- tetragonal lanthanum oxyfluoride (P4/nmm): DFT-HSE06 theoretical E_g^dir 6.45 eV
- Sc2Si3Zr3 (P6_3/mcm): DFT-r2SCAN formation energy per atom -0.8 eV atom⁻¹
- In2MoS2 (P3m1): r2SCAN+rVV10 current spin polarisation (positive for majority spin) 0.0 %, root mean square Fermi velocity 11.31 10⁵ m/s, smallest principal plasma frequency 0.36 eV, ρλ product 19.6 10⁻¹⁶ Ω m², ρ × λ (best axis) 13.1 10⁻¹⁶ Ω m², largest principal plasma frequency 6.90 eV
- BaPt2Sr (P-6m2): r2SCAN+rVV10 net magnetization 0.0 μB per atom